Calculated properties

Formula & Symmetry & Case & Method & Remark & Result \\
\hline
PbClI & P3m1 & two-dimensional structure, 1 layer & HSE06+BSE & - & lowest direct exciton binding energy 1.047 eV; lowest optically allowed excitonic transition energy 2.884 eV \\
Ba$_{2}$GeSe$_{4}$ & P2$_{1}$/m & S-for-Se substitution (S$_{Se}$) (site 2 of 3), 1 in 16 & optB88-vdW & doubtful: it includes the strain energy of another functional's geometry & substitutional energy -0.32 eV \\
MgSc$_{7}$Rh$_{2}$Ag$_{6}$ intermetallic & I4mm & - & PBEsol+DMFT & - & calculated bandgap energy 0.00 eV \\
La3Ni & Pnma & - & DFT-PBEsol & - & density of states within about 0.4 eV of the Fermi energy 1.218 states/eV per atom \\
ordered Cu$_{2}$Zn$_{0.5}$Hg$_{0.5}$SnSe$_{2}$Te$_{2}$ & Amm2 & - & MACE-MPA-0 (machine-learned potential) & - & transverse sound velocity v$_{t}$ of the polycrystalline aggregate 1.648 km/s; Debye characteristic temperature from elastic data 182.3 K \\
LaPtInGa$_{2}$ intermetallic & P4/nmm & (100) surface, 8.8 Å film & DFT-r2SCAN & - & E$_{vac}$ − E$_{F}$ 4.03 eV \\
CaPtAs (calcium platinum arsenide) & P$\bar{6}$m2 & (11$\bar{2}$0) surface, 6.3 Å film & r2SCAN+SOC & doubtful: it includes the strain energy of another functional's geometry & surface formation energy 1.10 J/m2 \\
ordered InP$_{0.125}$As$_{0.875}$ & Pm & neutral P on the As site (P$_{As}$) (site 2 of 7), 32-atom cell, from the pure elements & SevenNet-0 (machine-learned potential) & - & formation energy E$_{f}$ 0.03 eV \\
CoIn2 & I4/mcm & (101) surface, 8.4 Å film & DFT-HSE06 & - & density of states within about 0.2 eV of the Fermi energy 0.540 states/eV per atom \\
VCu2 & I4/mmm & (110) surface, 8.8 Å film & DFT-PBEsol & - & E$_{vac}$ − E$_{F}$ 4.44 eV \\
La2Pd4GeAs3 & C222 & - & DFT-r2SCAN & - & lattice constant a 6.210 Å; unit-cell parameter b 6.219 Å; lattice constant c 10.14 Å \\
V$_{12}$CuGe$_{3}$ (vanadium copper germanide) & Pmmm & neutral Cu on the vanadium site (Cu$_{V}$) (site 3 of 5), 32-atom cell, from the pure elements & DFT (LDA) & doubtful: it includes the strain energy of another functional's geometry & formation energy E$_{f}$ 0.60 eV \\
Nb$_{5}$Ga$_{3}$ intermetallic & - & (101) slab, about 11 Å thick, with Ta for the outermost Nb & DFT-r2SCAN & - & E$_{vac}$ − E$_{F}$ 4.12 eV \\
MgSn4Te5 & R-3m & (11-20) surface, 4.4 Å film & DFT-HSE06 & - & calculated bandgap energy 1.78 eV \\
CuZrBr$_{6}$ (copper zirconium bromide) & C2 & neutral Zr vacancy (V$_{Zr}$), 32-atom cell, from the pure elements & rVV10 & - & formation energy E$_{f}$ 8.58 eV \\
fergusonite TaGdO$_{4}$ & C2/c & Re-for-Ta substitution (Re$_{Ta}$), 1 in 4 & DFT-HSE06 & doubtful & calculated largest gap near E$_{F}$ 2.335 eV \\
HfSnS3Te & Cm & - & rVV10 & - & density of states within about 0.4 eV of the Fermi energy 0.167 states/eV per atom \\
Sn3Si13 & Cm & neutral Si vacancy (site 5 of 13), 32-atom cell, Si-rich & DFT-PBEsol & doubtful: it relaxed to a cell whose proportions differ from the given one's by over 8% & formation energy E$_{f}$ 1.49 eV \\
ZnGa$_{3}$Al$_{12}$ intermetallic & P4/mmm & neutral Al vacancy (V$_{Al}$) (site 2 of 5), 32-atom cell, from the pure elements & DFT (LDA) & doubtful: it includes the strain energy of another functional's geometry & formation energy E$_{f}$ 0.19 eV \\
ScRh$_{3}$B$_{4}$ (scandium rhodium boride) & P6$_{3}$/m & - & PBEsol+DMFT & - & largest long-lived d-shell local moment in the paramagnetic state 0.000 μB; maximum short-time (τ = 0) d-shell moment 1.266 μB \\
WMo3Ru4 & P-6m2 & - & PET-OMAD-S (machine-learned potential) & - & ΔH$_{f}$ 0.07 eV/atom \\
ordered Ba$_{1.75}$Sr$_{0.25}$GeAs$_{2}$ & P1 & - & DFT-r2SCAN & - & reciprocal of the direction-averaged inverse hole effective mass 0.686 m_0; median energy of optical transitions 3.261 eV; mixing energy relative to Ba$_{2}$GeAs$_{2}$ and Sr$_{2}$GeAs$_{2}$ in the P21/c structure 2.991 meV per atom \\
Ca$_{5}$MgS$_{6}$ (calcium magnesium sulfide) & C2/m & In-for-Ca substitution (In$_{Ca}$) (site 1 of 3), 20% In & mBJ & - & net spin magnetic moment per cell 1 μB; largest atomic spin magnetic moment 0.417 μB \\
HfIrCoIn & F-43m & Zn substituting for Co, 1 in 8 & DFT-HSE06 & - & substitutional energy 0.86 eV \\
Sc$_{2}$Si$_{3}$ (scandium silicide) & Fdd2 & Ta-for-Sc substitution (Ta$_{Sc}$), 1 in 12 & DFT-r2SCAN & - & substitutional energy 1.16 eV \\
ZnCd$_{6}$Se$_{3}$Te$_{4}$ & P1 & - & DFT-r2SCAN & - & calculated largest gap near E$_{F}$ 0.969 eV; calculated highest occupied to lowest unoccupied eigenvalue gap 0.969 eV \\
Co$_{2}$Pd$_{2}$Ni intermetallic & I4mm & (110) surface, 5.5 Å film & EAM (force field) & - & surface formation energy 1.77 J/m2 \\
Mg$_{2}$Cd$_{3}$HgS$_{6}$ (magnesium cadmium mercury sulfide) & Cm & As-for-S substitution (As$_{S}$) (next to 3 Cd and 1 Mg), 1 in 18 & DFT-r2SCAN & - & calculated largest gap near E$_{F}$ 1.026 eV; calculated highest occupied to lowest unoccupied eigenvalue gap 0.000 eV \\
CaH$_{2}$PbO$_{2}$Br$_{2}$ & Cm & N-for-O substitution (N$_{O}$) (3-fold site), 1 in 8 & DFT (LDA) & doubtful: it includes the strain energy of another functional's geometry & substitutional energy 4.87 eV \\
La2Ag2SiSn & P3m1 & (11-20) surface, 4.6 Å film & SG4 & doubtful: it includes the strain energy of another functional's geometry & surface formation energy 1.13 J/m2 \\
Pt$_{2}$Pd intermetallic & I4/mmm & (110) surface, 5.9 Å film & DFT (LDA) & doubtful: it includes the strain energy of another functional's geometry & surface formation energy 2.36 J/m2 \\
Bi2O2Te & I4/mmm & Mn substituting for Bi, 1 in 10 & DFT-r2SCAN & - & substitutional energy -0.94 eV \\